{"compound": "3R graphite (C)", "system": "Li(C), substitution level 1/64", "method": "vdW-DF-C09", "remark": "doubtful: it includes the strain energy of another functional's geometry", "substitution energy [eV]": 6.9}
{"compound": "In2TeSe", "space_group": "P-3m1", "method": "SevenNet-0+D3(BJ) (machine-learned potential)", "bulk modulus [GPa]": 29}
{"compound": "Ta2Nb2Mn(101) slab", "space_group": "I4/mmm", "system": "12.4 Å thick layer", "method": "HISS", "remark": "doubtful: it includes the strain energy of another functional's geometry", "surface energy [J/m²]": 3.3}
{"compound": "Ta8V", "space_group": "I4/mmm", "method": "HSE06 hybrid DFT", "density of states within about 0.2 eV of the Fermi level [states/eV per atom]": 1.146}
{"compound": "Ga5PAs2Sb2", "space_group": "P1", "system": "neutral Li(i), vs. pure elements, 30 atoms/cell", "method": "MACE-MPA-0 (machine-learned potential)", "formation energy [eV]": -0.4}
{"compound": "Ca3Y(101) slab", "space_group": "P4/nmm", "system": "11.1 Å thick layer", "method": "DFT (PBEsol)", "density of states within about 0.2 eV of the Fermi level [states/eV per atom]": 1.435}
{"compound": "K2CuNbSe4(100) slab", "space_group": "Fddd", "system": "5.7 Å thick layer", "method": "r2SCAN meta-GGA", "calculated smallest direct gap [eV]": 0.634}
{"compound": "ScIn2GaN4(010) slab", "space_group": "C2/m", "system": "8.0 Å thick layer", "method": "PET-MAD-S 1.6 (machine-learned potential)", "surface energy [J/m²]": 2.1}
{"compound": "Nb5Te4", "space_group": "I4/m", "method": "HSE06 hybrid DFT", "density of states within about 0.4 eV of the Fermi level [states/eV per atom]": 0.447}
{"compound": "TiTaZnC", "space_group": "R3m", "method": "GAM", "density of states within about 0.2 eV of the Fermi level [states/eV per atom]": 0.609, "mean Fermi velocity [10⁵ m/s]": 3.266}
{"compound": "GaSeTe", "space_group": "P1", "method": "r2SCAN+rVV10+SOC", "hole mass (harmonic mean over directions) [m_e]": 0.368}
{"compound": "BaAlSiF", "space_group": "P4/nmm", "system": "neutral Vac(Si), vs. pure elements, 32 atoms/cell", "method": "HSE06 hybrid DFT", "remark": "doubtful: it includes the strain energy of another functional's geometry", "formation energy [eV]": 1.3}